Formula & Symmetry & Case & Theory & Remark & Result \\
\hline
Pt2GeSi & - & (100) film, about 8 Å thick ({110} on the underlying tetragonal axes) & PBE & - & density of states N(E) averaged over approximately E_F ± 0.2 eV 0.285 states/eV per atom \\
TaMoSe₂S₂ & Cm, no. 8 & atomically thin sheet, 2 layers thick & PBE+D3(BJ) & - & density of states N(E) averaged over approximately E_F ± 0.2 eV 0.527 states/eV per atom \\
Al₂NP(112̄0) slab & R3̄m, no. 166 & 6.3 Å slab & PBEsol & doubtful & density of states N(E) averaged over approximately E_F ± 0.2 eV 0.148 states/eV per atom \\
Fe₂GaN₃ & Imm2, no. 44 & - & PBE & - & density of states N(E) averaged over approximately E_F ± 0.2 eV 0.563 states/eV per atom \\
Si2CGe & R3m & (11-20) surface, 7.1 Å film & PBE & - & density of states N(E) averaged over approximately E_F ± 0.2 eV 0.194 states/eV per atom \\
PbSnTe₂ & - & (110) thin film, thickness ≈ 10 Å, indexed as {100} in the underlying cubic cell, Cd substituted for the outermost Sn & WC & - & density of states N(E) averaged over approximately E_F ± 0.2 eV 0.154 states/eV per atom \\
WMo₂C₃ & Cm, no. 8 & - & PBEsol & - & density of states N(E) averaged over approximately E_F ± 0.2 eV 0.195 states/eV per atom; isotropic shear modulus μ (Hill approximation) 270.4 GPa; VRH Young's modulus 657.1 GPa; Poisson's ratio ν_H in the Hill approximation 0.215; aggregate compressional wave velocity V_P 8.161 km/s; speed of sound (shear waves, polycrystal) 4.917 km/s \\
FeCoNi₂ & P4mm, no. 99 & - & LDA & - & density of states N(E) averaged over approximately E_F ± 0.2 eV 1.072 states/eV per atom; mean Fermi velocity ⟨v_F⟩ 2.689 10⁵ m/s; spin polarisation in the vicinity of the Fermi level -57.60 %; highest spin magnetic moment among all atomic sites 2.396 Bohr magnetons \\
ordered ZrGe₀.₅Si₁.₅(001) slab & C2/m, no. 12 & 22.3 Å slab & LDA & - & density of states N(E) averaged over approximately E_F ± 0.2 eV 0.228 states/eV per atom \\
CaBe₂Ge₂(100) slab & P4/nmm, no. 129 & 12.1 Å slab & r2SCAN+D3(BJ) & - & density of states N(E) averaged over approximately E_F ± 0.2 eV 0.189 states/eV per atom \\
SiC (carborundum) & P6₃/mmc, no. 194 & - & LDA (VWN) & - & density of states N(E) averaged over approximately E_F ± 0.2 eV 0.118 states/eV per atom \\
HfTaSe4 & C2/m & - & PBE+D3(BJ) & - & density of states N(E) averaged over approximately E_F ± 0.2 eV 0.346 states/eV per atom \\
LaNi2Si & R-3m & (11-20) surface, 4.0 Å film & PBE & - & density of states N(E) averaged over approximately E_F ± 0.2 eV 0.955 states/eV per atom \\
Ti₃MoN₂(100) slab & Imm2, no. 44 & 8.3 Å slab & LDA & - & density of states N(E) averaged over approximately E_F ± 0.2 eV 0.772 states/eV per atom \\
rock-salt lanthanum monotelluride(110) slab & Fm3̄m, no. 225 & 6.8 Å slab & LDA & doubtful & density of states N(E) averaged over approximately E_F ± 0.2 eV 0.657 states/eV per atom \\
PdPtSi₂(100) slab & Pmn2₁, no. 31 & 5.4 Å slab & r2SCAN & - & density of states N(E) averaged over approximately E_F ± 0.2 eV 0.384 states/eV per atom \\